According to LAK on r2SCAN geometries, an In atom (neighbours O at 2.10, 2.19, 2.21 and 2.24 Å; nearest metal Zn at 3.06 Å; 2.08 Å from the defect) with the most spin in its sphere at an O vacancy (charge +1; the missing O was bonded to 2 In and 1 Ga; nearest metals In at 2.1 Å, Ga at 2.5 Å, In at 2.6 Å, Zn at 3.1 Å and In at 4.0 Å) in amorphous InGaZnO_x (In/Ga/Zn molar ratio 1/1/2) (remark: a learned potential made the glass; this form is never the stable one in HSE06) has a local s spin magnetization inside the PAW sphere of 0.163 electrons, a l = 1 projected spin population in the atom's PAW augmentation sphere of 0.084 electrons and an atomic d spin population ρ_d within the PAW radius of -0.003 electrons.
At the ωB97X-D3(BJ) level, gaseous SiCl(OH)3⁺ (doublet, cation of: chlorotrihydroxysilane) shows a maximum bond angle θ(O-Si-O) of 117 deg.
At the PBEsol + Landauer transport level, O-doped Σ5 (210)[001] symmetric tilt grain boundary in fcc Ir (interstitial, 3.03 solute atoms per nm²) (remark: the same calculation in r2SCAN missed its lab check on pure metals' clean boundaries; the solute changed the boundary's structure) shows a solute contribution to the specific grain boundary resistance of 0.195 fΩ m², an AR of 0.646 fΩ m², an electron reflection coefficient R (mean) of 57.1 % and an area-normalized Landauer conductance of 0.8846 ×10¹⁵ S/m².
According to DD-PBE0 on HSE06 geometries, an As_{N} center in w-AlN (charge +1, spin 1/2, about C3v symmetry, nucleus: As with 4 Al at 2.27 to 2.47 Å, part of the defect and with the most spin) has a ⁷⁵As nuclear quadrupole coupling constant of 310 MHz and a N↑ − N↓ in the atom's Voronoi cell of 0.496 electrons.
According to r2SCAN-D4//ωB97X-D3(BJ), the dissociative (e,2e) ionization of gas-phase MoCl₂(CO)₃ to CO⁺ and neutral MoCl₂(CO)₂ (remark: not checked against measurements; a ground state's spin is unsure) has a 0 K thermochemical limit for the reaction of 14.89 eV.
At the r2SCAN ΔSCF on r2SCAN+rVV10 geometries level, a C atom (in C4F6; bonded to 2 F and C, and to Ge of the surface) of reacted hexafluorobutadiene (inserted into a surface Ge-Si bond) on H-terminated Si₀.₅Ge₀.₅(100)-(2×1) (one H per dimer atom) (coverage 0.82 per nm²) (remark: not checked against measurements; one random arrangement of the alloy; other products may be lower) shows a C 1s BE shift (reference: C attached to C and 2 F in C₄F₆ vapor) of -2.63 eV, a ΔBE_initial-state(C 1s) vs. C bonded to 2 F and C in C₄F₆(g) of -0.57 eV and a final-state contribution to the C 1s core-level shift relative to C bonded to 2 F and C in gas-phase C₄F₆ of -2.06 eV.
At the PBEsol + Boltzmann transport with a constant mean free path level, Sc₃As₂ [Pnma] (r2SCAN structure, axes b < a < c) (remark: the same calculation in r2SCAN missed its lab check; the mean Hall coefficient's sign depends on the scattering that is assumed; so anisotropic that a polycrystal's value can lie far from the mean) shows an ordinary R_H (B ∥ a, B → 0, 295 K) of -0.831 ×10⁻¹⁰ m³/C, a weak-field ordinary Hall coefficient at 295 K with the magnetic field along the b axis of 3.65 ×10⁻¹⁰ m³/C, an ordinary Hall resistivity per unit field ρ_H/B at 295 K for weak B along c (negative for electron-like conduction) of -3.47 ×10⁻¹⁰ m³/C and an ordinary ⟨R_H⟩ (295 K, B → 0, orientation average) of -0.219 ×10⁻¹⁰ m³/C.
At the HSE06 level, H at an interstitial site in amorphous Ga-Zn oxide (Ga:Zn = 1:1 at. ratio) (mean over sites) (remark: a learned potential made the glass; not checked against measurements; some of its traps are shallow in r2SCAN, and may ionise in a larger cell) shows an energy of a hydroxyl with two nearby trapped electrons relative to the hydride in charge state -1 of -0.16 eV.
According to scalar-relativistic r2SCAN, a single gas-phase pair of neutral He and S atoms (lowest electronic state found, classical scattering by the repulsive part of the potential, S striking He at rest, by laboratory energy) (remark: not checked against measurements) has a S_n at 901 eV of 192 eV Å², a S_n at 2703 eV of 277 eV Å², a S_n at 9010 eV of 295 eV Å² and a S_n at 27029 eV of 255 eV Å².
According to r2SCAN+rVV10, MeOH adsorbed on Si(111), with one Cl on each top Si atom (coverage 0.87 per nm², intact) has an E_def,surf of 0.00 eV, an E(adsorbate in adsorbed geometry) − E(relaxed free adsorbate) of 0.00 eV, an adsorbate-surface interaction energy relative to the deformed fragments of -0.22 eV, an adsorption energy contribution from nonlocal vdW correlation of -0.11 eV, a change in zero-point vibrational energy on adsorption of 0.02 eV and an ω_max of the adsorbate (harmonic) of 3796 cm^-1.
At the PBEsol level, the band of the Si-O stretch of OH bonded to Si (mixed with the motion of the slab's own bonds; one mode per cell) at the reacting site after the step O-HfCl3* + N2H4 → O-HfCl2(NHNH2)* + HCl (earlier: HfCl4 binds at O-H and loses Cl as HCl) on α-cristobalite SiO₂(101) slab bearing 4.9 single silanols (≡Si-OH) per square nanometer of surface (1.6 nm² cell) (remark: the product may have lower forms) shows an avg. bond length (stretching bonds) of 1.623 Å.
According to r2SCAN+rVV10, the reaction Si-N + NH3 → Si-NH2 + H-N of one molecule with one Si-N bond in Hf₂Si₂O₅N₂ glass (at one 1.78 Å bond picked for a low transition state, with the attacked Si bonded to 2 O and 2 N, and the leaving N to 1 Si and 3 Hf at angles of 98°, 112° and 136° to the bond, with the molecule beside it, before it reacts) (remark: a learned potential made the glass; other bonds change too) has a d(Si–N) between the attacked and leaving atoms of 1.77 Å, a r(Si_attacked–N_molecule) of 3.51 Å, a d(N_molecule–H_transferred) of 1.02 Å and a r(leaving N···transferred H) of 3.48 Å.